Calculated properties

Calculations on YSi (Cmcm) (0.2 at.% excess Si) with PBEsol + transition-state theory with r2SCAN vibrations (remark: the same calculation in r2SCAN missed its lab check on diffusion in compounds; a lower path may exist) yield a Arrhenius activation energy at 300 °C of the net-transport (not tracer) diffusivity of Y (along c) of 2.35 eV, a log10 of the net-transport (not tracer) diffusivity of Y in cm²/s at 100 °C (along c) of -37.3, a log10 of the net-transport (not tracer) diffusivity of Y in cm²/s at 300 °C (along c) of -26.2 and a log10 of the net-transport (not tracer) diffusivity of Y in cm²/s at 400 °C (along c) of -23.1.